First-principles data

With r2SCAN, we obtain for an O atom (bonded to 3 In and 1 Ga; to 3 In without the defect; 3.89 Å from the defect) at an O vacancy (charge 0; the missing O was bonded to 1 In, 1 Ga and 2 Zn; nearest metals In at 1.9 Å, Zn at 2.0 Å, Zn at 2.2 Å, Ga at 2.3 Å and Zn at 3.6 Å) in low-density a-InGaZnO$_{4}$ (ρ = 5.53 g/cm³) (remark: not checked against measurements; a learned potential made the glass; with the core hole its sign may differ) an O 1s binding energy shift in the initial-state approximation, relative to the O mean in the pristine film of 0.19 eV and an O 1s binding energy shift without final-state effects, relative to the same atom in the absence of the defect of 0.29 eV.